Calculated properties

## Mn6CN2 in P-31m, at 5 GPa
LDA results
remark: doubtful: it relaxed to a cell whose proportions differ from the given one's by over 8%
V/N: 8.5 Å^3/atom